Computed values

| Formula | Case | Method | Remark | Minor principal strain imposed on the electrode to fit the film (positive in tension) [%] | max. principal electrode strain for lattice matching to the film (tensile > 0) [%] |
|---|---|---|---|---|---|
| short-circuited ZrN(111)/wz-Zn0.67Mg0.33O(0001)/ZrN(111) heterostructure with each electrode terminated by its Zr plane | rock-salt ZrN contacts strained to fit a film 8 cation layers thick, ordered alloy with the less common cation in zigzag chains, single polarization domain | r²SCAN+rVV10 | not checked against measurements | 0.0 | 0.1 |